formula  space group  case  theory  result
Cr3Si-type V₃As  -  under biaxial strain of +1% in the (110) plane  DFT (PBE)  volume 13.4 Å³ per atom
Ba₄RbSb₃O  I4/mcm, tetragonal  -  HSEsol  calculated smallest direct gap 1.664 eV
SnTiPb₂O₆  I4mm, tetragonal  -  mBJ  hole mass (harmonic mean over directions) 0.731 m_e
Li3Zn  Fm-3m  -  DFT (PBEsol)  density of states within about 0.2 eV of the Fermi level 0.454 states/eV per atom; mean Fermi velocity 7.433 10⁵ m/s
MgZnSe2  P3m1  +0.75% uniaxial strain along [11-20]  DFT (PBE)  hole mass (harmonic mean over directions) 0.345 m_e; energy relative to the unstrained cell 0.220 meV/atom; uniaxial stress, positive in tension 0.411 GPa
LiAlH4  I41/a  -  PET-MAD-S 1.6 (machine-learned potential)  lowest optical phonon at the zone centre (negative if imaginary) 85.78 cm⁻¹
GaInS₂  P6̄m2, hexagonal  -  rev-vdW-DF2  energy of formation -0.65 eV per atom
NbTaLi₂O₆  R3̄, rhombohedral  under biaxial strain of +2.4% in the (0001) plane  DFT (PBEsol)  volume 10.9 Å³ per atom